Calculated properties

According to HSE, the Y_Hf–Y_Hf complex in ferroelectric orthorhombic HfO2 (charge -1, spin 1/2, about C1 symmetry) (remark: this charge is never the stable one; the electron may be partly the host's own) has a combined contribution of all hafnium atoms to the net spin magnetisation of -0.04 electrons, a combined contribution of all oxygen atoms to the net spin magnetisation of 1.04 electrons and a combined contribution of all yttrium atoms to the net spin magnetisation of 0.00 electrons.